Relaxed structures from a DFT study of H2O adsorbed on Al/Co-terminated CoAl(110) precovered with 6.6 AlCl per nm²

They can include metastable forms and reference structures, such as a clean host or a free molecule. Learned potentials proposed many of the starting structures, and made any amorphous part.

A slab (Al38Cl6Co32H2O), relaxed in rev-vdW-DF2 with the first 32 atoms held:
79
Lattice="9.8332 0 0 -3.2777 9.2708 0 0 0 25" pbc="T T F"
Al 0 0 6
Co 2.458 0 6
Al 4.917 0 6
Co 7.375 0 6
Co -0.819 2.318 6
Al 1.639 2.318 6
Co 4.097 2.318 6
Al 6.555 2.318 6
Al -1.639 4.635 6
Co 0.819 4.635 6
Al 3.278 4.635 6
Co 5.736 4.635 6
Co -2.458 6.953 6
Al 0 6.953 6
Co 2.458 6.953 6
Al 4.917 6.953 6
Co 0.819 1.159 8.007
Al 3.278 1.159 8.007
Co 5.736 1.159 8.007
Al 8.194 1.159 8.007
Al 0 3.477 8.007
Co 2.458 3.477 8.007
Al 4.917 3.477 8.007
Co 7.375 3.477 8.007
Co -0.819 5.794 8.007
Al 1.639 5.794 8.007
Co 4.097 5.794 8.007
Al 6.555 5.794 8.007
Al -1.639 8.112 8.007
Co 0.819 8.112 8.007
Al 3.278 8.112 8.007
Co 5.736 8.112 8.007
Al 0.001 0.001 9.99
Co 2.477 0.001 10.002
Al 4.911 0.001 10.03
Co 7.372 0.003 9.986
Al 1.652 2.337 10.031
Co 4.114 2.308 10.047
Al 6.551 2.324 10.032
Co 9.007 2.334 10.003
Co 0.802 4.648 10.043
Al 3.263 4.614 10.032
Co 5.741 4.615 10.002
Al 8.195 4.629 10.03
Co -2.454 6.951 9.985
Al 0.007 6.953 10.03
Co 2.439 6.954 10.001
Al 4.918 6.955 9.984
Al 8.212 1.137 11.938
Co 4.119 5.826 11.943
Al 6.538 5.813 11.932
Al -1.663 8.122 11.933
Al 3.305 8.103 11.936
Co 0.805 1.139 11.967
Co 5.761 1.142 12.11
Al 3.237 1.156 12.072
Al 0.007 3.436 12.065
Co 2.448 3.475 12.082
Al 4.891 3.527 12.094
Co -0.846 5.813 12.111
Al 1.692 5.793 12.075
Co 5.737 8.11 12.078
Co 7.369 3.473 12.154
Co 0.821 8.111 12.152
Al 0.083 0.104 13.909
Al 4.827 6.809 13.904
Al 6.743 2.173 14.028
Al 7.998 4.773 14.019
Al -0.197 7.092 14.019
Al 1.836 9.135 14.024
H 1.763 2.569 14.306
O 2.427 3.297 14.276
H 2.009 4.059 14.726
Cl 8.581 1.261 15.446
Cl 6.205 5.661 15.437
Cl 3.298 7.686 15.437
Cl -1.642 8.476 15.444
Cl 5.196 1.529 15.702
Cl -0.2 5.366 15.687

A slab (Al38Cl6Co32H2O), relaxed in rev-vdW-DF2 with the first 32 atoms held:
79
Lattice="9.8332 0 0 -3.2777 9.2708 0 0 0 25" pbc="T T F"
Al 0 0 6
Co 2.458 0 6
Al 4.917 0 6
Co 7.375 0 6
Co -0.819 2.318 6
Al 1.639 2.318 6
Co 4.097 2.318 6
Al 6.555 2.318 6
Al -1.639 4.635 6
Co 0.819 4.635 6
Al 3.278 4.635 6
Co 5.736 4.635 6
Co -2.458 6.953 6
Al 0 6.953 6
Co 2.458 6.953 6
Al 4.917 6.953 6
Co 0.819 1.159 8.007
Al 3.278 1.159 8.007
Co 5.736 1.159 8.007
Al 8.194 1.159 8.007
Al 0 3.477 8.007
Co 2.458 3.477 8.007
Al 4.917 3.477 8.007
Co 7.375 3.477 8.007
Co -0.819 5.794 8.007
Al 1.639 5.794 8.007
Co 4.097 5.794 8.007
Al 6.555 5.794 8.007
Al -1.639 8.112 8.007
Co 0.819 8.112 8.007
Al 3.278 8.112 8.007
Co 5.736 8.112 8.007
Co 2.443 0.002 10.04
Co -0.812 2.325 9.997
Al 1.647 2.309 10.013
Co 4.089 2.314 9.985
Al 6.558 2.325 9.983
Co 0.834 4.625 10.004
Al 3.272 4.639 10.017
Al 8.19 4.639 9.994
Co 5.727 4.657 10.009
Co 2.47 6.938 10.05
Al 0.012 6.97 10.024
Al 4.904 6.962 10.041
Co 7.357 6.968 10.022
Al 1.628 9.252 10.029
Co 4.105 9.256 9.999
Al 6.556 9.263 10.022
Al 8.176 1.186 11.926
Al 4.934 3.459 11.925
Co -0.84 5.779 11.947
Al 3.358 1.141 12.048
Co 5.771 1.201 11.959
Al 0 3.485 11.991
Al 6.535 5.805 11.997
Al 3.238 8.187 12.049
Co 0.799 1.172 12.081
Co 2.493 3.435 12.06
Co 7.373 3.501 12.075
Al 1.575 5.766 12.068
Al -1.626 8.072 12.079
Co 0.801 8.1 12.079
Co 4.045 5.79 12.167
Co 5.732 8.133 12.174
Al 6.497 2.227 13.905
Al 1.645 2.304 13.946
Al -1.573 4.801 13.86
Al 9.666 0.179 14.01
Al 3.424 4.44 13.998
Al 4.847 6.971 13.998
O 0.986 7.895 14.251
H 0.211 7.398 14.589
H 0.969 8.773 14.68
Cl 8.007 1.276 15.433
Cl 5.04 3.224 15.423
Cl 1.48 0.549 15.641
Cl 1.809 3.985 15.631
Cl -1.646 5.252 15.942
Cl 4.617 6.935 16.126

A slab (Al38Cl6Co32H2O), relaxed in rev-vdW-DF2 with the first 32 atoms held:
79
Lattice="9.8332 0 0 -3.2777 9.2708 0 0 0 25" pbc="T T F"
Al 0 0 6
Co 2.458 0 6
Al 4.917 0 6
Co 7.375 0 6
Co -0.819 2.318 6
Al 1.639 2.318 6
Co 4.097 2.318 6
Al 6.555 2.318 6
Al -1.639 4.635 6
Co 0.819 4.635 6
Al 3.278 4.635 6
Co 5.736 4.635 6
Co -2.458 6.953 6
Al 0 6.953 6
Co 2.458 6.953 6
Al 4.917 6.953 6
Co 0.819 1.159 8.007
Al 3.278 1.159 8.007
Co 5.736 1.159 8.007
Al 8.194 1.159 8.007
Al 0 3.477 8.007
Co 2.458 3.477 8.007
Al 4.917 3.477 8.007
Co 7.375 3.477 8.007
Co -0.819 5.794 8.007
Al 1.639 5.794 8.007
Co 4.097 5.794 8.007
Al 6.555 5.794 8.007
Al -1.639 8.112 8.007
Co 0.819 8.112 8.007
Al 3.278 8.112 8.007
Co 5.736 8.112 8.007
Co 7.355 0.015 10.019
Co -0.825 2.331 10.014
Al 1.639 2.322 10.008
Co 4.108 2.32 10.003
Al 6.569 2.313 10.024
Co 0.803 4.635 10.03
Al 3.267 4.629 9.999
Co 5.738 4.619 9.988
Al 8.189 4.638 10.027
Co -2.429 6.946 10.008
Al -0.009 6.955 10.043
Co 2.44 6.965 10.017
Al 4.916 6.973 9.991
Al -3.275 9.268 10.013
Co -0.805 9.252 10.01
Al 1.647 9.261 10.021
Al 3.278 1.168 11.947
Co 4.074 5.771 11.935
Co 5.743 8.102 11.941
Al 8.296 1.111 12.049
Co 0.866 1.204 11.988
Al 4.933 3.472 12.011
Al 1.638 5.79 11.985
Al 6.462 5.822 11.952
Co 5.742 1.156 12.083
Al -0.01 3.47 12.057
Co 2.466 3.48 12.096
Co 7.376 3.472 12.1
Co 0.838 8.117 12.141
Al 3.34 8.064 12.101
Al -1.696 8.175 12.107
Co -0.869 5.787 12.165
Al 3.368 4.77 13.858
Al 4.81 0.098 14.014
Al 1.646 2.167 13.979
Al 6.696 2.155 13.964
Al 7.855 4.79 14.033
Al 0.064 6.891 13.969
H 6.449 6.87 14.376
O 6.719 6.114 14.969
Cl 3.248 1.108 15.41
H 5.884 5.796 15.413
Cl 6.476 0.15 15.552
Cl 0.601 3.087 15.637
Cl 7.163 3.39 15.831
Cl 3.878 5.031 15.936
Cl 0.249 6.78 16.092

A slab (Al38Cl6Co32H2O), relaxed in rev-vdW-DF2 with the first 32 atoms held:
79
Lattice="9.8332 0 0 -3.2777 9.2708 0 0 0 25" pbc="T T F"
Al 0 0 6
Co 2.458 0 6
Al 4.917 0 6
Co 7.375 0 6
Co -0.819 2.318 6
Al 1.639 2.318 6
Co 4.097 2.318 6
Al 6.555 2.318 6
Al -1.639 4.635 6
Co 0.819 4.635 6
Al 3.278 4.635 6
Co 5.736 4.635 6
Co -2.458 6.953 6
Al 0 6.953 6
Co 2.458 6.953 6
Al 4.917 6.953 6
Co 0.819 1.159 8.007
Al 3.278 1.159 8.007
Co 5.736 1.159 8.007
Al 8.194 1.159 8.007
Al 0 3.477 8.007
Co 2.458 3.477 8.007
Al 4.917 3.477 8.007
Co 7.375 3.477 8.007
Co -0.819 5.794 8.007
Al 1.639 5.794 8.007
Co 4.097 5.794 8.007
Al 6.555 5.794 8.007
Al -1.639 8.112 8.007
Co 0.819 8.112 8.007
Al 3.278 8.112 8.007
Co 5.736 8.112 8.007
Co 2.467 0.005 9.984
Al 4.908 0.009 10.014
Al 1.651 2.337 10.028
Co 4.112 2.315 10.042
Al 6.554 2.325 10.023
Co 9.004 2.332 9.998
Al -1.627 4.626 10.04
Al 3.266 4.619 10.027
Co 5.753 4.622 10.023
Co 0.809 4.651 10.046
Co -2.45 6.932 10.007
Al 4.919 6.95 9.995
Al 0.006 6.951 10.017
Co 2.444 6.963 10.007
Co 4.088 9.264 9.998
Al 6.552 9.263 9.981
Al 8.211 1.13 11.928
Al -1.656 8.13 11.922
Co 0.781 1.116 11.951
Al 0.041 3.403 12.038
Co 4.115 5.811 11.952
Al 6.578 5.785 11.996
Al 3.277 8.107 11.996
Al 3.192 1.177 12.053
Co 5.752 1.15 12.083
Co 2.468 3.493 12.087
Al 4.903 3.518 12.079
Al 1.7 5.821 12.068
Co 5.739 8.088 12.073
Co 0.786 8.159 12.064
Co 7.377 3.455 12.176
Co -0.768 5.803 12.162
Al 0.077 0.09 13.902
Al 4.865 6.788 13.861
Al 4.91 0.018 13.956
Al 6.727 2.135 14.015
Al -1.552 4.606 13.988
Al -0.148 7.151 13.999
O 2.546 3.518 14.274
H 2.944 4.368 14.557
H 1.687 3.44 14.736
Cl 8.427 1.034 15.432
Cl -1.741 8.346 15.42
Cl 1.489 7.545 15.617
Cl 5.145 1.683 15.667
Cl 5.007 6.315 15.938
Cl -0.994 4.593 16.07

A slab (Al38Cl6Co32H2O), relaxed in rev-vdW-DF2 with the first 32 atoms held:
79
Lattice="9.8332 0 0 -3.2777 9.2708 0 0 0 25" pbc="T T F"
Al 0 0 6
Co 2.458 0 6
Al 4.917 0 6
Co 7.375 0 6
Co -0.819 2.318 6
Al 1.639 2.318 6
Co 4.097 2.318 6
Al 6.555 2.318 6
Al -1.639 4.635 6
Co 0.819 4.635 6
Al 3.278 4.635 6
Co 5.736 4.635 6
Co -2.458 6.953 6
Al 0 6.953 6
Co 2.458 6.953 6
Al 4.917 6.953 6
Co 0.819 1.159 8.007
Al 3.278 1.159 8.007
Co 5.736 1.159 8.007
Al 8.194 1.159 8.007
Al 0 3.477 8.007
Co 2.458 3.477 8.007
Al 4.917 3.477 8.007
Co 7.375 3.477 8.007
Co -0.819 5.794 8.007
Al 1.639 5.794 8.007
Co 4.097 5.794 8.007
Al 6.555 5.794 8.007
Al -1.639 8.112 8.007
Co 0.819 8.112 8.007
Al 3.278 8.112 8.007
Co 5.736 8.112 8.007
Co 2.452 0.023 10.007
Al 4.928 0.017 10.009
Al 9.828 0.006 10.036
Al 1.644 2.313 10.036
Co 4.071 2.338 10.031
Al 6.544 2.301 10.009
Co 9.02 2.295 10.007
Al -1.639 4.635 9.99
Co 0.823 4.636 9.985
Al 3.286 4.635 10.04
Co 5.712 4.634 10.01
Al 0.001 6.954 9.99
Co 2.482 6.955 10.011
Al 4.908 6.953 10.04
Co 7.371 6.954 9.985
Co 4.124 9.25 10.032
Co 5.736 1.159 11.948
Al -0.018 3.495 11.933
Co 7.387 3.493 11.946
Al 1.615 5.808 11.943
Al 6.579 5.78 11.941
Al -1.62 8.094 11.931
Co 0.807 8.095 11.947
Al 3.327 1.121 12.121
Al 8.145 1.197 12.121
Al 4.97 3.442 12.126
Co 2.429 3.501 12.113
Co -0.82 5.794 12.076
Al 3.224 8.146 12.126
Co 5.766 8.087 12.115
Co 0.82 1.16 12.155
Co 4.096 5.793 12.18
Al 8.112 4.491 13.898
Al 0.082 7.098 13.898
Al 1.447 2.458 14.022
Al 3.08 4.762 14.049
Al 5.115 6.822 14.045
Al -3.081 9.132 14.018
Cl -0.397 3.333 15.43
Cl 6.621 5.406 15.424
Cl 1.56 6.186 15.428
Cl -1.253 8.257 15.433
Cl 2.978 3.057 15.693
Cl 5.2 8.543 15.698
O 4.073 5.762 17.205
H 4.923 5.968 17.63
H 3.44 6.398 17.579

A slab (Al38Cl6Co32), relaxed in rev-vdW-DF2 with the first 32 atoms held:
76
Lattice="9.8332 0 0 -3.2777 9.2708 0 0 0 25" pbc="T T F"
Al 0 0 6
Co 2.458 0 6
Al 4.917 0 6
Co 7.375 0 6
Co -0.819 2.318 6
Al 1.639 2.318 6
Co 4.097 2.318 6
Al 6.555 2.318 6
Al -1.639 4.635 6
Co 0.819 4.635 6
Al 3.278 4.635 6
Co 5.736 4.635 6
Co -2.458 6.953 6
Al 0 6.953 6
Co 2.458 6.953 6
Al 4.917 6.953 6
Co 0.819 1.159 8.007
Al 3.278 1.159 8.007
Co 5.736 1.159 8.007
Al 8.194 1.159 8.007
Al 0 3.477 8.007
Co 2.458 3.477 8.007
Al 4.917 3.477 8.007
Co 7.375 3.477 8.007
Co -0.819 5.794 8.007
Al 1.639 5.794 8.007
Co 4.097 5.794 8.007
Al 6.555 5.794 8.007
Al -1.639 8.112 8.007
Co 0.819 8.112 8.007
Al 3.278 8.112 8.007
Co 5.736 8.112 8.007
Al 0.001 0.001 9.991
Co 2.482 0.002 10.008
Al 4.909 0.001 10.037
Co 7.373 0.002 9.985
Co -0.826 2.341 10.008
Al 1.65 2.334 10.009
Co 4.125 2.298 10.031
Al 6.552 2.324 10.037
Al -1.635 4.629 10.037
Al 3.266 4.619 10.009
Co 5.742 4.613 10.008
Co 0.792 4.655 10.031
Co -2.456 6.952 9.985
Al 0.007 6.952 10.037
Co 2.435 6.951 10.008
Al 4.916 6.952 9.991
Co 0.807 1.142 11.949
Al 8.216 1.141 11.937
Co 2.458 3.476 11.948
Co 4.109 5.811 11.949
Al 6.534 5.813 11.937
Al -1.663 8.126 11.937
Al 3.302 8.098 11.937
Co 5.768 1.136 12.111
Al 3.225 1.193 12.124
Al 0.049 3.439 12.124
Al 4.867 3.515 12.124
Co -0.852 5.817 12.112
Al 1.691 5.76 12.124
Co 5.736 8.112 12.083
Co 7.375 3.477 12.162
Co 0.819 8.112 12.163
Al 0.099 0.14 13.908
Al 4.817 6.813 13.908
Al 6.751 2.171 14.029
Al 7.998 4.783 14.03
Al -0.204 7.088 14.03
Al 1.842 9.137 14.029
Cl 8.579 1.28 15.434
Cl 6.172 5.673 15.433
Cl 3.292 7.71 15.433
Cl -1.652 8.514 15.433
Cl 5.186 1.548 15.696
Cl -0.268 5.403 15.695
